Computed values

At the LC-ωPBE level, a Ga dangling bond (backed by three N) near the interface of Si3N4 on the polar faces of Al0.25Ga0.75N (0.6 Å into the Al0.25Ga0.75N from interface 1, the metal face, (0001), of Al0.25Ga0.75N against Si3N4, total charge 0, reaction: Ga• + H2O → Ga-OH + H) (remark: one path at one site in one model; the bonds that change differ from those named; a higher saddle may be missing; the products have a lower arrangement; not checked against measurements) shows a reverse barrier of 0.80 eV.

At the RPBE//rev-vdW-DF2 level, Ni/Si-terminated NiSi(111) with adsorbed CH₃CHCH₃ (remark: the same calculation in rev-vdW-DF2 missed its lab check) shows a formation energy (against CH4(g) and H2(g)) of 1.69 eV.

According to PBEsol, anatase TiO₂:Zn,Ta (1 Zn and 2 Ta at Ti sites, 8-formula-unit cell) (lowest arrangement found, stress-free, space group Cm, the ideal anatase cell's axes a ≤ b, single domain at 0 K and fixed strain) (remark: the same calculation in r2SCAN+rVV10 missed its lab check; the cell is polar, so this may be a frozen ferroelectric's response) has a mean static permittivity of 67.6, a static permittivity along a of 103, a static permittivity along b of 76.3 and a static permittivity along c of 23.5.

According to optB88-vdW//rev-vdW-DF2, the reaction SiH* → H* + Si* on Si-terminated C54-TiSi2(111) (remark: the same calculation in rev-vdW-DF2 missed its lab check) has an activation barrier from the adsorbed reactant of 0.38 eV.

At the HSE06 on r2SCAN geometries level, a recoiling N atom in Si3N4 (β-Si3N4 structure, on a threefold axis, bonded to 3 Si, 182-atom cell at 0 K, kicked about 3° off [11-20], 22° from pointing at a bonded neighbour, on a line that passes 0.2 Å from the N atom 4.8 Å ahead, one trajectory after a recoil of 32.6 eV) (remark: not checked against measurements) shows an energy stored in the relaxed damage of 9.73 eV.

At the r2SCAN+rVV10 on rescaled rev-vdW-DF2 geometries level, Cl in place of one Si atom 4.2 Å below the Ru/Si-terminated CsCl-type RuSi(110) surface (remark: the same calculation in rev-vdW-DF2 missed its lab check on pure metals) shows a substitution energy (Cl taken from gaseous HCl minus ½ H2, Si returned to solid Si) of 5.34 eV.

At the r2SCAN+rVV10//rev-vdW-DF2 level, zinc iodide [I4₁/acd] (remark: not checked against measurements) shows a harmonic enthalpy of formation at 298 K (from solid Zn and I2 gas at 1 bar) of -0.929 eV/atom.

According to HSE06 on r2SCAN geometries, GaAs (space group F-43m) doped with Si to 1.4×10²¹ cm⁻³ (6.25% substitution of As) (periodic array of neutral dopants, at the undoped r2SCAN lattice, no spin-orbit coupling) (remark: not checked against measurements) has a number of free holes per dopant of 1 and a computed band gap of the undoped host of 1.300 eV.

At the RPBE level, P at the Σ13 (510)[001] symmetric tilt grain boundary in bcc Mo (one solute atom per 0.76 nm²) (remark: the same calculation in r2SCAN missed its lab check) shows a segregation energy from a substitutional site in bulk Mo (negative if bound) (most stable site) of -2.30 eV.

According to DLPNO-CCSD(T)/CBS//B3LYP-D4 plus ωB97M-V/SMD solvation, Si-N bond breaking by HF₂⁻(aq) in SiBN modeled as a Si(OH)₃-NHBH₂ cluster (3 further explicit waters, etchant at 1 mol/L, associative path) (remark: this method missed its lab check) has a Gibbs energy of the reactant complex relative to the separated reactants (25 °C) of 10.0 kJ/mol, a Gibbs energy of the first transition state relative to the separated reactants (Si-F forms, 25 °C) of 62.3 kJ/mol, a Gibbs energy of the first intermediate relative to the separated reactants (adduct, 25 °C) of 29.2 kJ/mol, a Gibbs energy of the second intermediate relative to the separated reactants (adduct, 25 °C) of 64.9 kJ/mol, a Gibbs energy of the third transition state relative to the separated reactants (Si-N breaks, 25 °C) of 67.3 kJ/mol and a Gibbs energy of the product complex relative to the separated reactants (25 °C) of -44.7 kJ/mol.

At the LAK on r2SCAN geometries level, an O atom (bonded to 2 In and 2 Zn; 2.70 Å from the defect) at an O vacancy (charge 0; the missing O was bonded to 3 In and 1 Zn; nearest metals Zn at 1.6 Å, In at 1.6 Å, In at 2.3 Å, In at 2.5 Å and Ga at 3.6 Å) in a-InGaZnO₄ (remark: such values missed their lab check; a learned potential made the glass; the sign means little, as η is near 1) shows a quadrupole coupling C_Q of ¹⁷O of 2.55 MHz.

According to r2SCAN-D4//ωB97X-D3(BJ), the gas-phase dissociative electron attachment e⁻ + Se(OEt)2 → Se(OEt) + OEt⁻ (remark: not checked against measurements) has a thermochemical threshold energy at 0 K of 0.72 eV.

At the scalar-relativistic PBE0 level, a free pair of neutral scandium and gallium atoms (lowest electronic state found, head-on collision, by centre-of-mass energy) (remark: not checked against measurements) shows a distance of closest approach (at 1000 eV) of 0.523 Å and a distance of closest approach (at 3000 eV) of 0.3583 Å.

At the r2SCAN+rVV10 level, O on P's site in zinc-blende InP [F-43m] shows a unpaired electrons (charge +1) of 0.0, a unpaired electrons (charge 0) of 1, a unpaired electrons (charge -1) of 0.0 and a local moment on the O atom (charge 0, in its PAW sphere) of 0.04 μB.

At the r2SCAN+rVV10 on rev-vdW-DF2 geometries level, an ordered monolayer of the phosphonic acid C6H7O3P (R-PO(OH)2 → RPO3H* + H*, R = phenyl, H* on a surface anion) on bare monoclinic HfO2(001) (3.79 molecules per nm², 2 per cell) (remark: not checked against measurements; includes a rearrangement of the surface) shows a reaction energy per molecule (from the uncoated surface and the gas, negative if favourable) of -4.09 eV.

At the LDA level, vacancy-compensated Y-doped Zn₀.₆₇Mg₀.₃₃O in the layered hexagonal phase, kept flat, with 8.33% Y and 4.17% vacancies per cation site (stress-free, one quasi-random Zn26Mg16Y4O48 cell) (remark: not checked against measurements) shows a lattice constant a of 3.452 Å and a lattice constant c of 4.299 Å.

According to HSE06 on r2SCAN geometries, Te_As substitutional defect at a 30° Shockley partial with As core in gallium arsenide [F4̄3m] (Burgers vector 1/6⟨112⟩, line along ⟨110⟩, glide plane (111), core structure: glide set, with its core atoms paired along the line, one defect per 16.0 Å of line) (remark: the same calculation in r2SCAN missed its lab check in Si; the core shifts or is rebuilt, so it depends on the defects' spacing; includes the potential of a charged line, which depends on the cell) has a binding energy to the dislocation (positive if they attract, Fermi level 0.12 eV above the valence band) of 0.03 eV and a binding energy to the dislocation (positive if they attract, Fermi level 0.93 eV above the valence band) of 0.89 eV.

According to r2SCAN-D4//ωB97X-D3(BJ), the gas-phase dissociative ionization e⁻ + GaMe3(PH3) → GaMe2(PH3)⁺ + CH3 + 2 e⁻ (remark: not checked against measurements) has a thermochemical threshold energy at 0 K of 8.25 eV.

At the r2SCAN-D4//ωB97X-D3(BJ) level, the ligand-exchange pathway from MoO₂Cl₂ + AlH₃ to MoH(O)₂Cl + AlH₂Cl in the gas phase (remark: not checked against measurements) shows a transition-state enthalpy at 298 K (relative to the separated reactants, singlet path, step 2 of 2) of -52.8 kJ/mol.

At the RPBE//rev-vdW-DF2 level, the SiH₂N(CH₃)₂/W(110) adsorption system (remark: the same calculation in rev-vdW-DF2 missed its lab check) shows a formation energy (against CH4(g), NH3(g), SiH4(g) and H2(g)) of 0.43 eV.

According to r2SCAN ΔSCF, the V_O–F_O center in cubic yttria (charge +1, atom: F with 4 Y at 2.35 to 2.41 Å and 4 O at 2.83 to 2.89 Å, part of the defect) (remark: such values missed their lab check, which had only other elements) has a core-level F 1s binding-energy shift (relative to F on O's site at charge +1) of -0.28 eV, an initial-state part of the F 1s shift (relative to F on O's site at charge +1) of -0.08 eV and a final-state (screening) part of the F 1s shift (relative to F on O's site at charge +1) of -0.20 eV.

According to HSE06 on r2SCAN+rVV10 geometries, polar orthorhombic (Pca21) ZrO2 with Ce on 6.25% of the cation sites ((001) film at -2% biaxial strain, one quasi-random Zr30Ce2O64 cell, uniform polarization reversal with oxygen crossing the cation planes, through Pbcm) has a computed band gap (at the transition state) of 3.99 eV.

According to ωB97M(2)//PBE0-D3(BJ), gaseous Ni(hfac)2 (hfac: hexafluoroacetylacetonato) (remark: a ground state's spin is unsure) has an energy of the broken-symmetry singlet relative to the triplet of -34.7 kJ/mol.

According to r2SCAN with HSE06 band edges, B_Hf in HZO [Cmmm] (remark: the host's gap may be too narrow; the carriers probably lie mostly on the host's atoms; this method missed its lab check) has a transition level above valence band (+3/+2) of 0.86 eV and a transition level below conduction band (+3/+2) of 4.44 eV.